Calculated properties

PBEsol run on AlGaIn6N8 (P3m1, no. 156), +2.4% biaxial strain in the (0001) plane, other dimensions held finished: calculated smallest direct gap = 0.198 eV